## tetragonal CuCr2O4 [I41/amd], gap: own, wavelength: 248, period: 100, width: 30, height: 150
Meep, on r²SCAN+U results
wire-grid extinction ratio (ER) at λ = 248 nm: 13.3 dB
wire grid polarizer transmission (248 nm): 63 %